TPSSh gives Rb2Li2SeTe in P4mm (on the lattice of K2Li2SeTe) a theoretical bandgap energy of 3.4 eV.